compound	space group	system	functional	remark	result
beta-Ga2O3	C2/m	vacancy of O, on the O site with 4 Ga neighbours at a mean 2.01 Å, net spin 0 μB at charge +2 and 1 μB at charge +1, in a metastable form at charge +1	HISS	one charge is never the lowest (negative U); the host also self-traps holes; such values missed their lab check	emission width at 0 K (hole capture at charge +1) 0.56 eV
Cr_W defect in a free-standing 2H-WSe2 monolayer	-	-	dielectric-dependent range-separated hybrid r2SCAN	such values missed their lab check	transition level above valence band (0/-1) 1.82 eV; transition level below conduction band (0/-1) 0.76 eV; transition level relative to the vacuum level (0/-1) -3.95 eV; transition level above valence band (-1/-2) 2.76 eV; transition level below conduction band (-1/-2) -0.19 eV; transition level relative to the vacuum level (-1/-2) -3.00 eV
amorphous phase of In-Ga-Zn-O with 4:2:3 cation stoichiometry	-	In atom (bonded to 6 O at 2.12 to 2.31 Å), quenched, defect-free, sample ID 3	HSE06 on r2SCAN geometries	such values missed their lab check, which had only other elements; a learned potential made the glass	quadrupole coupling C_Q of ¹¹⁵In 118 MHz
MgCp2 adsorbed on Si(110), with one H on each top Si atom	-	coverage 0.80 per nm², intact	r2SCAN+rVV10	-	deformation energy of the surface 0.01 eV; deformation energy of the adsorbate 0.00 eV; interaction energy of the deformed adsorbate and surface -0.41 eV; nonlocal dispersion term of the adsorption energy -0.27 eV
Si2N2O glass	-	reaction Si-N + H2O → Si-OH + H-N of one molecule with one Si-N bond, after reaction at a single typical 1.75 Å bond, target Si originally 4-fold coordinated by N, leaving N 3-fold by Si at 90° and 151° to the bond	r2SCAN+rVV10	a learned potential made the glass	Bader charge of the attacked Si 3.15 e; Bader charge of the leaving N -1.99 e; Bader charge of the molecule's O -1.46 e; Bader charge of the transferred H 0.44 e
N3≡Ga• dangling bond near the SiO2/GaN polar-face interfaces	-	0.7 Å into the GaN from interface 1, the Ga face, (0001), of GaN against SiO2, total charge 0, reaction: Ga• + H2 → Ga-H + H	LC-ωPBE	one path at one site in one model; the released atom ends up bonded, not free; more than one step, with one saddle converged; not checked against measurements	reverse barrier 0.69 eV
surface reaction CH3C(O)CHCHCHCHCH_ads → CH2C(O)CHCHCHCHCH_ads + H_ads on single-crystal Mo(110)	-	-	r2SCAN+rVV10//rev-vdW-DF2	not checked against measurements	reaction energy (each species adsorbed separately) -0.69 eV
methylated a-SiO2 representing SiOCH, with surface densities of 2.8 nm⁻² for Si-CH3 and 1.4 nm⁻² for OH	-	tris(acetylacetonato)iridium adsorbed on a full inhibitor layer of (dimethylamino)trimethylsilane (bound by SiMe3(NMe2) + H* → SiC3H9* + C2H7N; 0.7 per nm²), simulation cell cross-section 1.45 nm²	r2SCAN+rVV10	crowded by its periodic images; one patch of a glass that a learned potential made; the slab may have a lower form	shortest distance from the molecule's H to the surface's O 2.39 Å; height of the precursor's Ir above the undisturbed layer's top heavy atom 0.2 Å; net Bader charge of the adsorbed molecule 0.01 e
amorphous phase of In-Ga-Zn-O with 5:1:6 cation stoichiometry	-	Zn atom (bonded to 5 O; 3.49 Å from the defect) at an O vacancy holding one H (charge +1; as H on metal; the missing O was bonded to 1 In, 1 Ga and 2 Zn; nearest metals Zn at 1.9 Å, In at 2.0 Å, Ga at 2.9 Å, Zn at 3.5 Å and Zn at 3.6 Å)	LAK on r2SCAN geometries	such values missed their lab check; a learned potential made the glass; includes a lasting rearrangement of the glass	quadrupole coupling C_Q of ⁶⁷Zn 14.2 MHz
neutral Al atom interacting with a neutral Sc atom in vacuum	-	lowest-energy electronic solution found, head-on encounter, energy as E_CM	scalar-relativistic ωB97M-V	not checked against measurements	distance of closest approach (at 1000 eV) 0.4266 Å; distance of closest approach (at 3000 eV) 0.2689 Å
F-terminated wurtzite ZnO(10-10) with 11.9 F/nm²	-	reaction Zn* + DME(g) → Zn(DME)* (DME = 1,2-dimethoxyethane) at a top Zn atom (originally bonded to 4 F and 1 O), 1.34 nm^2 surface supercell	HSE06-D3(BJ)//r2SCAN+rVV10	not checked against measurements; the surface is metastable, as it has a lower form	reaction energy of the ligand's uptake -1.19 eV
wurtzite AlN	-	P_N center, charge state q = 0	hybrid DFT (HSE06)	-	distance from P to Al (the 3 nearest Al) 2.16 Å; stretching force constant between P and Al (the 3 nearest Al) 14.5 eV/Å²; distance from P to Al (the 4th nearest Al) 2.21 Å; stretching force constant between P and Al (the 4th nearest Al) 11.4 eV/Å²
gas-phase dissociative electron attachment e⁻ + IrCp(C4H6) → Ir(C4H6) + Cp⁻	-	ligand: butadiene	r2SCAN-D4//ωB97X-D3(BJ)	not checked against measurements	thermochemical threshold energy at 0 K 3.53 eV
Re3N	P-6m2, no. 187	-	RPBE	not checked against measurements	product ρλ of resistivity and mean free path (constant mean free path, along a) 10.6 ×10⁻¹⁶ Ω m²; product ρλ of resistivity and mean free path (constant mean free path, along c) 6.27 ×10⁻¹⁶ Ω m²; product ρλ of resistivity and mean free path (constant mean free path, averaged over directions) 8.62 ×10⁻¹⁶ Ω m²
pristine (010) facet of Pnma NiSi (smallest lattice constant b)	-	surface Ni atom (bonded to 4 Si, and to O of the adsorbate; 0.1 Å above the adsorbate-free surface's top heavy atom) beside intact adsorbed RuO4, adsorbed at an areal density of 0.89/nm²	PBEsol ΔSCF on r2SCAN+rVV10 geometries	its lab check passed, but had no case like this; the thin slab distorts; the surface is metastable, as it has a lower form; partly dissociated, with a bond stretched by over 18%; at best metastable, as a reacted form is lower	core-level Ni 2p3/2 binding-energy shift (relative to the substrate's own line) -0.39 eV
solution equilibrium [La(H2O)9]^3+ + C5H7O2^- <=> [La(C5H7O2)(H2O)7]^2+ + 2 H2O with water as the solvent	-	ligand, in any protonation state: acetylacetonate	PBE0-D3(BJ)/SMD//B3LYP-D4 with 12 explicit outer waters	the same calculation in ωB97M-V/SMD missed its lab check; the method's mean absolute error on like measurements is 2.2 log units	log10 of the binding constant at 25 °C 9.3